First-principles data

We ran TM on a thin film exposing the (110) face of La2AsSb (≈9-Å-thick layer, film plane {100} in the underlying cubic frame, outermost La exchanged for Sc) (remark: doubtful) and found that its electron work function is 4.5 eV.
We ran r2SCAN meta-GGA on Ge2Mg2Se2STe in Cm and found that its photon energy at which the absorption coefficient reaches 10 μm⁻¹ is 1.885 eV, its spectral reflectance at 589 nm is 45.92 %, its refractive index at a wavelength of 589 nm is 4.908, its k (589 nm) is 1.182, its refractive index at a wavelength of 193 nm is 1.639 and its k (193 nm) is 1.995.
When a (11-20)-oriented surface of VMo2CrN4 (vanadium molybdenum chromium nitride) in P-6m2 (thickness t = 6.9 Å) is calculated with r2SCAN meta-GGA, the γ_surf is 2.8 J/m².
When BaRh4Sn6 intermetallic in I-42m is calculated with HSE06 hybrid DFT, the density of states within about 0.4 eV of the Fermi energy is 0.233 states/eV per atom.
When a thin film exposing the (11-20) face of Ca2AgAuAs2 (calcium silver gold arsenide) (~9 Å thick, outermost Ag replaced by Hg) is calculated with DFT (PBEsol), the calculated bandgap energy is 0.0 eV.
We ran MS-B86bl on substitutional Sb on the Bi site (Sb_{Bi}) in BiRhF6 (bismuth rhodium fluoride) in R-3 (1 out of 4) (remark: doubtful: it includes the strain energy of another functional's geometry) and found that its ΔE_sub is 0.5 eV.
When a (010)-oriented surface of Mg2CdHgSe4 (magnesium cadmium mercury selenide) in Cm (thickness t = 6.4 Å) is calculated with HISS+SOC, the conduction band minimum below the vacuum level is 3.6 eV.
We ran HISS on substitutional Zr on the Y site (Zr_{Y}) in YAl6 intermetallic in P4/nbm (1 out of 4) and found that its density of states within about 0.4 eV of the Fermi energy is 0.233 states/eV per atom.
When substitutional Al on the Ge site (Al_{Ge}) (site 1 of 2) in Ni2Ge (nickel germanide) in P-62m (1 out of 9) is calculated with SCAN+rVV10, the density of states within about 0.4 eV of the Fermi energy is 0.562 states/eV per atom.
We ran r2SCAN+rVV10 on a PbSnSSe(11-20) slab in R3m (thickness t = 10.5 Å) (remark: doubtful: the cells may differ in a second way, such as a distortion that only some of them made, so their differences needn't come from the stated change) and found that its γ_surf is 0.5 J/m².
When Ag3AsO3 in R3c is calculated with DFT (PBEsol), the cell volume per atom is 14 Å³ per atom.
When substitutional Mn on the Co site (Mn_{Co}) (next to 9 Co and 3 Ir) in IrCo5 intermetallic in P-62m (1 out of 30) is calculated with PET-OMat-S (machine-learned potential), the ΔE_sub is 0.1 eV.